Computed values

r2SCAN+rVV10 run on (100)-cut slab of B1-ZnO (Fm-3m) with 8 cationic layers and vacuum on both sides, 2×2 supercell, 4 H2O adsorbed on each surface per 36 Å² cell (remark: not checked against measurements) finished: surface excess stress parallel to the cell edge of length 6.02 Å (positive values indicate tension) = -0.11 N/m, surface stress component perpendicular to the 6.02 Å axis (positive in tension) = -0.11 N/m, absolute value of the shear surface stress τxy with x parallel to the 6.02 Å lattice vector = 0.01 N/m